Calculated properties

| crystal | symmetry | functional | remark | volume [Å³ per atom] |
|---|---|---|---|---|
| CdSbCl | P21/m | SCAN+rVV10 | doubtful: this method may have relaxed the cell to another structure than the given one | 28.8 |